Task: estimate the B3LYP-D4/C-PCM result for transition state 1 of the Zr(OH)2F-OZr(OH)3 + HF2⁻ reaction in water (Zr–O scission, cluster model of ZrO2) (3 further explicit waters, etchant at 1 mol/L, a path on which the metal first binds the new group; at this point: Zr-F forms).
Answer: length of the Zr–O bond to the leaving group 2.124 Å, modulus of the imaginary frequency ωi 120 cm-1, forming Zr–F bond distance 2.994 Å and angle between the incoming and leaving groups at the reaction center 81 degrees

Q: What does LC-ωPBE-D3(BJ)/SMD//B3LYP-D4 with no outer waters give for the formation of [BiF4(H2O)]⁻ from [BiF3(H2O)2] and F⁻ in water with release of H2O (remark: the same calculation in ωB97M-V/SMD missed its lab check; the method's mean absolute error on like measurements is 8.8 log units)?
A: The log10 K_assoc at T = 25 °C is 11.7.

Task: estimate the r2SCAN+rVV10 result for a surface Rh atom (bonded to 9 Rh, and to Mg of the adsorbate; level with the adsorbate-free surface's top heavy atom; one of 3 alike) beside reacted MgCp2 (split into C5H5Mg (on Rh) and C5H5 (on Rh)) on pristine Rh(111) (surface concentration Γ = 1.01 nm⁻²) (remark: other products may be lower).
Answer: shortest Rh–Rh bond length 2.64 Å, Rh-Rh bond length (max) 2.74 Å and rhodium–magnesium bond distance to the adsorbate 2.67 Å

Task: estimate the PBE0-D3(BJ) result for the gas-phase reaction GaI3 + HF → GaFI2 + HI (remark: not checked against measurements; the saddle lies below the separated products; the barrier from the reactants' complex may be much higher).
Answer: one-step activation enthalpy at 298 K relative to the separated reactants 33.8 kJ/mol and entropic term ΔS‡ of the one-step barrier at 298 K and 1 bar, measured from separated reactants -131 J/(mol K)

Task: estimate the DFT-HSE06 result for an amorphous ZrO2 film with TiN(001) top and bottom electrodes (remark: one small model of the interface).
Answer: Bader electron transfer from oxide to electrode per interface area -1.29 per nm²

Q: What does LAK on r2SCAN geometries give for an In atom (bonded to 6 O; to 5 O without the defect; 2.84 Å from the defect) at an O vacancy holding one H (charge -1; as H on metal; the missing O was bonded to 4 In; nearest metals In at 1.8 Å, In at 2.0 Å, In at 2.6 Å, In at 2.8 Å and In at 3.4 Å) in non-crystalline In–Ga–Zn oxide with [In]:[Ga]:[Zn] = 4:1:1 (remark: such values missed their lab check, which had only other elements; a learned potential made the glass; it may ionize in a larger cell; metals trap two of the electrons, and in HSE06 such forms are almost never as stable as charge +1)?
A: The C_Q(¹¹⁵In) is 298 MHz.

Q: What does DFT-PBEsol give for Al0.75Sc0.25N (wurtzite), O content 6.25% of anion sites, compensating cation vacancies 2.08% of cation sites ((0001)-oriented film at -2% biaxial strain, single Al35Sc12N45O3 special quasirandom structure) (remark: the same calculation in HSE06 missed its lab check)?
A: The calculated energy band gap (counting any defect levels) is 3.3 eV.

Task: estimate the DD-RSH-CAM result for interstitial W in zinc-blende AlAs (space group F-43m) (remark: a lower state may be missing; spin-orbit coupling matters here, and is left out; less sure for a partly filled d or f shell; a charge may not be stable; this method missed its lab check).
Answer: transition level ε(3+/2+) measured from the VBM 0.13 eV and transition level ε(3+/2+) measured down from the CBM 2.10 eV